First-principles data

[DFT-r2SCAN] SbO2(OH) (P21/c, monoclinic): theoretical band-gap energy = 2.57 eV
[r²SCAN+rVV10] Ru2BeGe (P4/mmm, tetragonal): theoretical band-gap energy = 0.00 eV
[DFT-r2SCAN] Ti2CAs (P63/mmc, hexagonal): theoretical band-gap energy = 0.00 eV
[DFT-HSE06] ordered Mg0.5Zn0.5Se (I-42d, tetragonal): theoretical band-gap energy = 3.01 eV